First-principles data

At the PBEsol ΔSCF on r2SCAN+rVV10 geometries level, a surface O atom (bonded to 3 Hf, and to Si of the adsorbate; 0.5 Å below the adsorbate-free surface's top heavy atom) beside intact adsorbed SiH(NMe2)3 on bare monoclinic HfO2(-111) (coverage 0.76 per nm²) (remark: its lab check passed, but had no case like this) shows a core-level O 1s binding energy (from the vacuum level of the adsorbate-free surface, calibrated to one measured line) of 536.12 eV and a core-level O 1s binding-energy shift (relative to the substrate's own line) of 0.47 eV.